Computed values

Al₃Co₄Ni₂Pt₂Si (space group No. 42) by PET-OMat-S (machine-learned potential) => polycrystalline shear wave velocity 1.741 km/s, ΘD (elastic) 243.6 K
NaPS2 (space group Cc) by PBEsol => polycrystalline shear wave velocity 1.887 km/s, ΘD (elastic) 223.1 K
As₃SSc₃Y (space group No. 38) by PET-OMAD-S (machine-learned potential) => polycrystalline shear wave velocity 3.381 km/s, ΘD (elastic) 410.5 K
BiLaO₆Rh (space group No. 149) by PBEsol => polycrystalline shear wave velocity 2.581 km/s, ΘD (elastic) 355.3 K
Cd₅S₄Se₂Zn (space group No. 25) by PBEsol => polycrystalline shear wave velocity 1.910 km/s, ΘD (elastic) 219.6 K
Au₈MnSc₂Ti (space group No. 139) by PBEsol => polycrystalline shear wave velocity 1.795 km/s, ΘD (elastic) 233.7 K
Rb₃Sc₃Se₂Te₄ (space group No. 12) by PET-MAD-S 1.6 (machine-learned potential) => polycrystalline shear wave velocity 2.169 km/s, ΘD (elastic) 225.6 K
Al₄GaSb₅ (space group No. 82) by PBEsol => polycrystalline shear wave velocity 2.558 km/s, ΘD (elastic) 275.6 K